We ran ωB97X-D3(BJ) on gaseous CaCl⁺ (singlet, cation of: calcium monochloride) and found that its Ca–Cl interatomic distance is 2.317 Å. When adsorbed CHC(O)CHCO on Ru(10-11) is calculated with optB88-vdW//rev-vdW-DF2 (remark: the same calculation in rev-vdW-DF2 missed its lab check), the ΔE_f (vs. CH4(g), H2O(g), H2(g)) is 3.76 eV. When oxygen vacancy in 3:2:1 amorphous In-Ga-Zn oxide (In:Ga:Zn cation ratio) (174-atom cell, configuration 6) is calculated with HISS (remark: a learned potential made the glass; not checked against measurements; the highest saddle's energy is only estimated), the percolation threshold energy for long-range hopping above the most stable site, charge state +2 is 1.58 eV. We ran HSE06 on substitutional F on the O site adjacent to substitutional Sn on the Si site in quartz (silica) (P3221) (charge 0, spin 1/2, about C1 symmetry, nucleus: O with 2 Si at 1.62 to 1.63 Å, 3.15 Å from the atom with the most spin) and found that its p-projected spin magnetization within the atom's PAW sphere is 0.014 electrons. We ran PBEsol on r²SCAN geometries on Be on Nb's site at the top of the slip by 1/2[1-11] on (110) in niobium (Im-3m) (remark: not checked against measurements) and found that its ΔE_seg (site adjacent to the fault plane, nearest position, negative = segregation favored) is -0.135 eV. We ran PBEsol ΔSCF on r²SCAN+rVV10 geometries on a surface Al atom (bonded to 5 O; 1.9 Å below the adsorbate-free surface's top heavy atom) beside intact adsorbed CF2 on a-Al2O3 (7.2 OH/nm²) (at a coverage of 0.90/nm²) (remark: its lab check passed, but had no case like this; one small patch, and a learned potential made the glass; the surface is metastable, as it has a lower form; at best metastable, as a reacted form is lower; a bond of the surface opens) and found that its binding energy offset of the aluminum 2p3/2 photoemission peak from the substrate's own peak is 0.51 eV. When a Ga dangling bond (backed by three N) near the interface of Si3N4 on GaN(1-100) (0.7 Å into the GaN from interface 1, total charge 0, reaction: Ga• + H2 → Ga-H + H) is calculated with LC-ωPBE (remark: one path at one site in one model; the end was held apart, and is no minimum; not checked against measurements), the reaction energy, ΔE is 0.98 eV. When an O atom (bonded to 3 Zn; to 4 Zn without the defect; 3.40 Å from the defect) at interstitial H (charge +1; as a hydroxyl; nearest metals Zn at 2.2 Å, Zn at 2.4 Å, Zn at 2.5 Å, Ga at 2.5 Å and In at 2.7 Å) in amorphous multicomponent oxide with In, Ga and Zn cations in a mole ratio of 1:1:2 is calculated with LAK on r²SCAN geometries (remark: such values missed their lab check; a learned potential made the glass), the ¹⁷O quadrupole coupling constant (C_Q) is 2.81 MHz.